Computed values

B-doped wurtzite GaN with B on 16.7% of cation sites, zero stress, one Ga40B8N48 special quasirandom structure (SQS), single-domain by DFT (r2SCAN) (remark: not checked against measurements) => piezoelectric modulus e31 -0.37 C m⁻², piezoelectric modulus e15 -0.18 C m⁻², effective piezoelectric stress coefficient e31,f of a clamped film -0.38 C m⁻²
polar o-HfO2 with 12.5% of the cations replaced by Gd and 3.12% of the O sites left vacant as compensation, (001)-oriented film, ε = -2% (biaxial), one Hf28Gd4O62 special quasirandom structure, monodomain, x1 along the long cell axis, x3 along P referenced to fluorite by DFT-PBEsol (remark: not checked against measurements) => piezoelectric modulus e31 0.00 C m⁻², piezoelectric modulus e32 -1.19 C m⁻², piezoelectric modulus e15 0.33 C m⁻², piezoelectric modulus e24 0.84 C m⁻²
polar orthorhombic (Pca21) ZrO2 with Ti on 6.25% of the cation sites, (001)-oriented film, ε = -3% (biaxial), one Zr30Ti2O64 special quasirandom structure, monodomain, x1 along the long cell axis, x3 along P referenced to fluorite by DFT (LDA) (remark: not checked against measurements) => piezoelectric modulus e31 -0.52 C m⁻², piezoelectric modulus e32 -2.15 C m⁻², piezoelectric modulus e15 0.02 C m⁻², piezoelectric modulus e24 1.03 C m⁻²
Mo-doped polar orthorhombic (Pca2_1) ZrO2 with Mo on 12.5% of the cation sites and compensating vacancies on 6.25% of the cation sites, unstressed, one Zr26Mo4O64 special quasi-random structure, single-domain, long axis labelled 1, positive 3 along the polarization relative to the fluorite parent phase by DFT (r2SCAN) (remark: not checked against measurements) => piezoelectric modulus e31 -2.18 C m⁻², piezoelectric modulus e32 -1.98 C m⁻², piezoelectric modulus e15 -0.45 C m⁻², piezoelectric modulus e24 0.66 C m⁻²
polar orthorhombic (Pca21) HfO2 with Ti on 12.5% of the cation sites, unstressed, one Hf28Ti4O64 special quasi-random structure, single-domain, long axis labelled 1, positive 3 along the polarization relative to the fluorite parent phase by DFT (r2SCAN) (remark: not checked against measurements) => piezoelectric modulus e31 -4.00 C m⁻², piezoelectric modulus e32 -2.46 C m⁻², piezoelectric modulus e15 -0.63 C m⁻², piezoelectric modulus e24 0.58 C m⁻²
wurtzite-structure Al0.67Sc0.33N with 12.5% cation-site occupancy by hafnium and 4.17% charge-compensating metal-site vacancies, zero stress, one Al24Sc16Hf6N48 special quasirandom structure (SQS), single-domain by DFT (r2SCAN) (remark: not checked against measurements) => piezoelectric modulus e31 -0.70 C m⁻², piezoelectric modulus e15 -0.11 C m⁻², effective piezoelectric stress coefficient e31,f of a clamped film -3.20 C m⁻²
Li/Ta co-substituted wurtzite AlN with cation-site fractions of 16.7% Li and 16.7% Ta, zero stress, one Al32Li8Ta8N48 special quasirandom structure (SQS), single-domain by r2SCAN+rVV10 (remark: not checked against measurements) => piezoelectric modulus e31 -0.51 C m⁻², piezoelectric modulus e15 -0.11 C m⁻², effective piezoelectric stress coefficient e31,f of a clamped film -2.79 C m⁻²
polar orthorhombic (Pca21) HfO2, (101) film at +3% biaxial strain, single domain, axis 1 the long one and 3 along the polarization as counted from fluorite by r2SCAN+rVV10 (remark: not checked against measurements) => piezoelectric modulus e31 -3.72 C m⁻², piezoelectric modulus e32 -2.13 C m⁻², piezoelectric modulus e15 -0.56 C m⁻², piezoelectric modulus e24 0.62 C m⁻²
wurtzite GaN with Sb on 4.17% of the cation sites, stress-free, one quasi-random Ga46Sb2N48 cell, single domain by DFT (r2SCAN) (remark: not checked against measurements) => piezoelectric modulus e31 -0.32 C m⁻², piezoelectric modulus e15 -0.23 C m⁻², effective piezoelectric stress coefficient e31,f of a clamped film -0.37 C m⁻²
polar o-Hf0.5Zr0.5O2 with 18.8% of the cations replaced by Y and 4.69% of the O sites left vacant as compensation, unstressed, one Hf13Zr13Y6O61 special quasi-random structure, single-domain, long axis labelled 1, positive 3 along the polarization relative to the fluorite parent phase by hybrid DFT (HSE06) (remark: not checked against measurements; the polar phase is strongly distorted; a more distorted form of the stress-free polar phase is lower) => piezoelectric modulus e31 -0.28 C m⁻², piezoelectric modulus e32 -0.71 C m⁻², piezoelectric modulus e15 0.06 C m⁻², piezoelectric modulus e24 0.64 C m⁻²
polar o-ZrO2 with 3.12% of the cations replaced by Be and 1.56% of the O sites left vacant as compensation, (111)-oriented film, ε = 0% (biaxial), one Zr31BeO63 special quasirandom structure, monodomain, x1 along the long cell axis, x3 along P referenced to fluorite by DFT-PBEsol (remark: not checked against measurements) => piezoelectric modulus e31 -1.18 C m⁻², piezoelectric modulus e32 -2.61 C m⁻², piezoelectric modulus e15 0.19 C m⁻², piezoelectric modulus e24 0.88 C m⁻²
Sc-doped wurtzite AlN with Sc on 41.7% of cation sites, single-domain (0001) epitaxial film, +2% biaxial strain, alloy modeled by one Al28Sc20N48 SQS by r2SCAN+rVV10 (remark: not checked against measurements) => piezoelectric modulus e31 -0.85 C m⁻², piezoelectric modulus e15 -0.09 C m⁻², effective piezoelectric stress coefficient e31,f of a clamped film -5.15 C m⁻²